{"formula": "Al3Ru2", "sg": "I4/mmm", "case": "P_i diffusion, highest TS for 3D diffusion, P coordination: 2 Al + 4 Ru, off-lattice host Al", "xc": "r²SCAN", "vibrational energy ħω of P in the fixed host (lower of two modes across the path) [meV]": 55, "vibrational energy ħω of P in the fixed host (higher of two modes across the path) [meV]": 71}
{"formula": "Ti2AlC", "sg": "P63/mmc", "case": "P trapped at a vacancy of Ti, P next to 5 Ti and 7 Al, one Al atom moved from its own site to a site of Ti", "xc": "r²SCAN", "vibrational energy ħω of P in the fixed host (lowest of three modes) [meV]": 10, "vibrational energy ħω of P in the fixed host (middle of three modes) [meV]": 19, "vibrational energy ħω of P in the fixed host (highest of three modes) [meV]": 30}
{"formula": "RhSi", "sg": "Pnma", "case": "V_Si–P complex, P adjacent to 6 Rh and 2 Si", "xc": "r²SCAN", "vibrational energy ħω of P in the fixed host (lowest of three modes) [meV]": 35, "vibrational energy ħω of P in the fixed host (middle of three modes) [meV]": 40, "vibrational energy ħω of P in the fixed host (highest of three modes) [meV]": 43}